Simulation summary

crystal & case & theory & result \\
\hline
[Ru(C3H4N2)2(H2O)4]2+ in water & octahedral, singlet, ligand bound by 2 ring N, protonated at ring N ×2; ligand, in any protonation state: pyrazole & B3LYP-D4/C-PCM with no outer waters & length of the O–H bond to the most positive H atom 0.972 angstrom; ZPE 652.8 kJ/mol; ruthenium coordination number (CN) 6 \\
[Cd(C3H2O4)2(H2O)3]²⁻ anion in water & octahedral, singlet, ligand bound by 3 carboxyl O; ligand, in any protonation state: malonate & B3LYP-D4/C-PCM with no outer waters & length of the O–H bond to the most positive H atom 0.971 angstrom; ZPE 472.3 kJ/mol; cadmium coordination number (CN) 6 \\
[VF5(H2O)]− in water & octahedral structure, 2S + 1 = 2 & B3LYP-D4/C-PCM with no outer waters & length of the O–H bond to the most positive H atom 0.972 angstrom; ZPE 92.2 kJ/mol; vanadium coordination number (CN) 6 \\
[In(C3H4N2)2(OH)(H2O)3]2+ in water & octahedral, singlet, ligand bound by 2 ring N, protonated at ring N ×2; ligand, in any protonation state: imidazole & B3LYP-D4/C-PCM with no outer waters & length of the O–H bond to the most positive H atom 0.972 angstrom; ZPE 610.8 kJ/mol; indium coordination number (CN) 6 \\
Y(C2H6O7P2)(H2O)7⁺ (aq) & capped square antiprismatic, singlet, ligand bound by 2 phosphoryl O, protonated at alcohol O and phosphoryl O ×2; ligand, in any protonation state: 1-hydroxyethane-1,1-diphosphonate & B3LYP-D4/C-PCM with no outer waters & length of the O–H bond to the most positive H atom 0.973 angstrom; ZPE 733.6 kJ/mol; yttrium coordination number (CN) 9 \\
aqueous [Fe(C3H4N2)2(OH)(H2O)3]²⁺ & octahedral, sextet, ligand bound by 2 ring N, protonated at ring N ×2; ligand, in any protonation state: pyrazole & B3LYP-D4/C-PCM with no outer waters & length of the O–H bond to the most positive H atom 0.972 angstrom; ZPE 612.3 kJ/mol; iron coordination number (CN) 6 \\
[Pt(NO3)2(H2O)2] in aqueous solution & square planar, singlet, ligand bound by 2 O; ligand, in any protonation state: nitrate & B3LYP-D4/C-PCM with no outer waters & length of the O–H bond to the most positive H atom 0.975 angstrom; ZPE 222.7 kJ/mol; platinum coordination number (CN) 4 \\
[Ga(C3H4N2)2(OH)(H2O)3]2+ in water & octahedral, singlet, ligand bound by 2 ring N, protonated at ring N ×2; ligand, in any protonation state: imidazole & B3LYP-D4/C-PCM with no outer waters & length of the O–H bond to the most positive H atom 0.973 angstrom; ZPE 618.8 kJ/mol; gallium coordination number (CN) 6 \\
[Mn(H3SiO4)(OH)(H2O)4] in aqueous solution & octahedral, sextet, ligand bound by 1 O, protonated at O ×3; ligand, in any protonation state: silicate & B3LYP-D4/C-PCM with no outer waters & length of the O–H bond to the most positive H atom 0.971 angstrom; ZPE 408.6 kJ/mol; manganese coordination number (CN) 6 \\
Cr(C6H6O7)(H2O)4⁺ (aq) & octahedral, quartet, ligand bound by 1 alcohol O and 1 carboxyl O, protonated at carboxyl O ×2; ligand, in any protonation state: citrate & B3LYP-D4/C-PCM with no outer waters & length of the O–H bond to the most positive H atom 0.973 angstrom; ZPE 613.0 kJ/mol; chromium coordination number (CN) 6 \\
[La(C2H7O7P2)(H2O)7]2+ in water & capped square antiprismatic, singlet, ligand bound by 2 phosphoryl O, protonated at alcohol O and phosphoryl O ×3; ligand, in any protonation state: 1-hydroxyethane-1,1-diphosphonate & B3LYP-D4/C-PCM with no outer waters & length of the O–H bond to the most positive H atom 0.974 angstrom; ZPE 746.8 kJ/mol; lanthanum coordination number (CN) 9 \\
solution-phase [Ti(NH3)(H2O)6]⁴⁺ in H2O & monocapped trigonal prismatic, singlet & B3LYP-D4/C-PCM with no outer waters & length of the O–H bond to the most positive H atom 0.976 angstrom; ZPE 513.2 kJ/mol; titanium coordination number (CN) 7 \\
[Hg(C3H2O4)(OH)(H2O)]− in water & T-shaped, singlet, ligand bound by 1 carboxyl O; ligand, in any protonation state: malonate & B3LYP-D4/C-PCM with no outer waters & length of the O–H bond to the most positive H atom 0.969 angstrom; ZPE 236.4 kJ/mol; mercury coordination number (CN) 3 \\
aqueous [Hf(C7H5O2)(OH)3(H2O)2] & distorted pentagonal bipyramidal, singlet, ligand bound by 2 carboxyl O; ligand, in any protonation state: benzoate & B3LYP-D4/C-PCM with no outer waters & length of the O–H bond to the most positive H atom 0.971 angstrom; ZPE 499.5 kJ/mol; hafnium coordination number (CN) 7 \\
aqueous [Ti(HPO4)2(OH)2(H2O)]²⁻ & distorted octahedral, singlet, ligand bound by 3 phosphoryl O, protonated at phosphoryl O ×2; ligand, in any protonation state: phosphate & B3LYP-D4/C-PCM with no outer waters & length of the O–H bond to the most positive H atom 0.969 angstrom; ZPE 280.9 kJ/mol; titanium coordination number (CN) 6 \\
[Mo(C2H4NO2)(OH)3(H2O)] in aqueous solution & distorted octahedral, triplet, ligand bound by 1 amine N and 1 carboxyl O; ligand, in any protonation state: glycinate & B3LYP-D4/C-PCM with no outer waters & length of the O–H bond to the most positive H atom 0.972 angstrom; ZPE 352.8 kJ/mol; molybdenum coordination number (CN) 6 \\
aqueous [Ga(C2H3N3)2(OH)(H2O)3]²⁺ & octahedral, singlet, ligand bound by 2 ring N, protonated at ring N ×2; ligand, in any protonation state: 1,2,4-triazole & B3LYP-D4/C-PCM with no outer waters & length of the O–H bond to the most positive H atom 0.973 angstrom; ZPE 559.5 kJ/mol; gallium coordination number (CN) 6 \\